Nb4NiSi (P4/mcc), (112) surface, no spin | r²SCAN | work function: 4.09 eV
(100)-oriented orthorhombic SSb₂Se₂ surface (Pnma, #62), slab: large | the study of adsorption in HSE06 (starting from r²SCAN+rVV10's structures) | adsorption energy of CO by HSE06: -0.03 eV